| compound | space group | method | remark | energy relative to the composition-weighted average of CaF2 and MgF2 in their Fm-3m forms [meV atom⁻¹] |
|---|---|---|---|---|
| cubic Ca3MgF8 | Pm-3m | DFT (PBE) | doubtful: the cell and its end members may not have kept one structure | 30.03 |